Computed values

When Co3NiSi4 [No. 146] is calculated with GGA-PBEsol, the heat of formation is -0.66 eV atom⁻¹.

When Lu2Sn2O7 [C2/m] is calculated with GGA-PBEsol, the heat of formation is -2.47 eV atom⁻¹.